Simulation summary

Task: estimate the r²SCAN result for the strontium rhodium iridium silicide SrRhIrSi₂ in I4̄m2, tetragonal.
Answer: bare conduction-electron plasma energy Ep 4.19 eV, minimum principal-axis bare plasma energy ħω_p,min 3.68 eV, lowest plasmon excitation energy 15.13 eV, solar absorptivity of the opaque material 49 %, daylight transmission at 10 nm thickness 35 % and hyperbolic spectral bandwidth Δ(ħω) 0.00 eV

Q: What does r²SCAN give for Tb2Mo3Si4 in P21/c?
A: The bare conduction-electron plasma energy Ep is 1.66 eV, the minimum principal-axis bare plasma energy ħω_p,min is 1.55 eV, the lowest plasmon excitation energy is 18.75 eV, the solar absorptivity of the opaque material is 48 %, the daylight transmission at 10 nm thickness is 23 % and the hyperbolic spectral bandwidth Δ(ħω) is 0.00 eV.

Task: estimate the r²SCAN result for NiAu₆Zn₅ intermetallic in Immm, orthorhombic.
Answer: bare conduction-electron plasma energy Ep 7.10 eV, minimum principal-axis bare plasma energy ħω_p,min 6.79 eV, −Re(ε)/Im(ε) at a wavelength of 633 nm 1.4, solar absorptivity of the opaque material 23 %, daylight transmission at 10 nm thickness 30 % and hyperbolic spectral bandwidth Δ(ħω) 0.00 eV

Task: estimate the r²SCAN result for La2RhPd in Amm2.
Answer: bare conduction-electron plasma energy Ep 4.40 eV, minimum principal-axis bare plasma energy ħω_p,min 3.95 eV, lowest plasmon excitation energy 10.41 eV, solar absorptivity of the opaque material 45 %, daylight transmission at 10 nm thickness 22 % and hyperbolic spectral bandwidth Δ(ħω) 0.00 eV

Q: What does r²SCAN give for ScRuGa₂ intermetallic in Fm3̄m, cubic?
A: The bare conduction-electron plasma energy Ep is 5.12 eV, the lowest plasmon excitation energy is 18.14 eV, the solar absorptivity of the opaque material is 48 %, the daylight transmission at 10 nm thickness is 26 % and the mean ε2 over 800–2500 nm (interband only, no Drude term) is 17.

Task: estimate the r2SCAN+U result for the cesium magnesium manganese oxide CsMg₄Mn₆O₁₅ in Im3̄m, cubic.
Answer: bare conduction-electron plasma energy Ep 2.36 eV, lowest plasmon excitation energy 1.32 eV, spectral width of the transmission window above the plasmon 0.00 eV, solar absorptivity of the opaque material 76 %, daylight transmission at 10 nm thickness 89 % and mean ε2 over 800–2500 nm (interband only, no Drude term) 4.0

Task: estimate the r²SCAN result for CaPd₄Zn₂Ga intermetallic in R3̄m, rhombohedral.
Answer: bare conduction-electron plasma energy Ep 5.85 eV, minimum principal-axis bare plasma energy ħω_p,min 4.82 eV, lowest plasmon excitation energy 10.94 eV, −Re(ε)/Im(ε) at a wavelength of 633 nm 0.75, solar absorptivity of the opaque material 32 % and daylight transmission at 10 nm thickness 40 %

Q: What does r²SCAN give for La₂AgAu₄Zn₃ intermetallic in P4̄m2, tetragonal?
A: The bare conduction-electron plasma energy Ep is 4.73 eV, the minimum principal-axis bare plasma energy ħω_p,min is 4.00 eV, the lowest plasmon excitation energy is 10.44 eV, the −Re(ε)/Im(ε) at a wavelength of 633 nm is 0.91, the solar absorptivity of the opaque material is 30 % and the daylight transmission at 10 nm thickness is 40 %.

Task: estimate the r²SCAN result for NbPd₉Bi₂ intermetallic in P4/mmm, tetragonal.
Answer: bare conduction-electron plasma energy Ep 3.07 eV, minimum principal-axis bare plasma energy ħω_p,min 2.56 eV, −Re(ε)/Im(ε) at a wavelength of 633 nm 0.12, solar absorptivity of the opaque material 38 %, daylight transmission at 10 nm thickness 16 % and hyperbolic spectral bandwidth Δ(ħω) 0.00 eV

Task: estimate the r²SCAN result for MoPd₉Cu₂ intermetallic in P4/mmm, tetragonal.
Answer: bare conduction-electron plasma energy Ep 3.61 eV, minimum principal-axis bare plasma energy ħω_p,min 3.26 eV, lowest plasmon excitation energy 8.21 eV, −Re(ε)/Im(ε) at a wavelength of 633 nm 0.46, solar absorptivity of the opaque material 30 % and daylight transmission at 10 nm thickness 17 %

Q: What does r²SCAN give for the barium gold aluminum silicide BaAu₄Al₈Si in P4mm, tetragonal?
A: The bare conduction-electron plasma energy Ep is 4.34 eV, the minimum principal-axis bare plasma energy ħω_p,min is 1.99 eV, the lowest plasmon excitation energy is 14.68 eV, the solar absorptivity of the opaque material is 41 %, the daylight transmission at 10 nm thickness is 39 % and the hyperbolic spectral bandwidth Δ(ħω) is 0.00 eV.

Q: What does r2SCAN+rVV10 give for AsIF₃ in Pc, monoclinic?
A: The bare conduction-electron plasma energy Ep is 3.66 eV, the minimum principal-axis bare plasma energy ħω_p,min is 0.01 eV, the lowest plasmon excitation energy is 4.59 eV, the interband absorption edge is 1.63 eV, the spectral width of the transmission window above the plasmon is 2.08 eV and the solar absorptivity of the opaque material is 63 %.

Q: What does r2SCAN+rVV10 give for the potassium thallium ruthenium bromide KTl₂RuBr₈ in P2/m, monoclinic?
A: The bare conduction-electron plasma energy Ep is 1.49 eV, the minimum principal-axis bare plasma energy ħω_p,min is 1.24 eV, the lowest plasmon excitation energy is 14.17 eV, the solar absorptivity of the opaque material is 79 %, the daylight transmission at 10 nm thickness is 77 % and the hyperbolic spectral bandwidth Δ(ħω) is 0.00 eV.

Q: What does r²SCAN give for the yttrium aluminum germanide Y₂Al₃Ge in Pmm2, orthorhombic?
A: The bare conduction-electron plasma energy Ep is 3.66 eV, the minimum principal-axis bare plasma energy ħω_p,min is 3.03 eV, the lowest plasmon excitation energy is 14.55 eV, the −Re(ε)/Im(ε) at a wavelength of 633 nm is 0.13, the solar absorptivity of the opaque material is 46 % and the daylight transmission at 10 nm thickness is 23 %.

Q: What does r²SCAN give for EuCuP in P63/mmc?
A: The bare conduction-electron plasma energy Ep is 1.81 eV, the minimum principal-axis bare plasma energy ħω_p,min is 1.20 eV, the lowest plasmon excitation energy is 14.69 eV, the solar absorptivity of the opaque material is 64 %, the daylight transmission at 10 nm thickness is 34 % and the hyperbolic spectral bandwidth Δ(ħω) is 0.00 eV.

Q: What does r²SCAN give for Y2Pt5Cu2Zn in P4/mbm?
A: The bare conduction-electron plasma energy Ep is 3.41 eV, the minimum principal-axis bare plasma energy ħω_p,min is 2.93 eV, the lowest plasmon excitation energy is 12.93 eV, the −Re(ε)/Im(ε) at a wavelength of 633 nm is 0.14, the solar absorptivity of the opaque material is 38 % and the daylight transmission at 10 nm thickness is 20 %.